SrTaN₂ (R3̄m), (0001) face / DFT-r2SCAN / work function Φ: 3.26 eV
Ta₄GeC₃ (P6₃/mmc), (101̄2) face / r2SCAN+rVV10 / work function Φ: 3.90 eV
CoNi2Ga7 (I4/mmm), (111) surface, no spin / DFT-r2SCAN / work function Φ: 4.30 eV
CaAg₂Si₂ (P4/nmm), (112) face / DFT-r2SCAN / work function Φ: 4.15 eV
FeCoSi₂ (P2₁/m), (010) face / DFT-r2SCAN / work function Φ: 4.46 eV
Ca₃La₂C₁₀ (Immm), (150) face / DFT-r2SCAN / work function Φ: 2.47 eV
Ni₄SiB (Pnma), (114) face, NSP calculation / DFT-r2SCAN / work function Φ: 5.13 eV
Ti₂Be₂C₃ (R3̄m), (011̄8) face / DFT-r2SCAN / work function Φ: 4.45 eV
K2GeH2 (P-1), (02-1) surface / DFT-r2SCAN / work function Φ: 2.36 eV
Hf₂Au₃ (I4/mmm), (110) face / r2SCAN+rVV10 / work function Φ: 4.55 eV
In₂Te (P4/nmm), (111) face / r2SCAN+rVV10 / work function Φ: 4.36 eV
Cu3Se4 (R-3m), (01-12) surface / r2SCAN+rVV10 / work function Φ: 5.28 eV
Mo3Ir (Pm-3n), (100) surface / DFT-r2SCAN / work function Φ: 4.50 eV
TiRuO₄ (Cmmm), (010) face / DFT-r2SCAN / work function Φ: 5.73 eV
ZrTi₂B₄C (R3̄m), (011̄8) face / DFT-r2SCAN / work function Φ: 4.29 eV
cubic TiC, (100) face / DFT-r2SCAN / work function Φ: 4.61 eV [experimental value: work function = 3.8 eV ((100) face)]